{"formula": "the aqueous equilibrium [Mo(H2O)6]³⁺ + C2H4NO2⁻ ⇌ [Mo(C2H4NO2)(H2O)4]²⁺ + 2 H2O", "case": "ligand, in any protonation state: glycinate", "xc": "r2SCAN-D4/SMD//B3LYP-D4 with no outer waters", "remark": "the same calculation in ωB97M-V/SMD missed its lab check; the method's mean absolute error on like measurements is 10.1 log units", "log₁₀ K_bind (25 °C)": 22.0}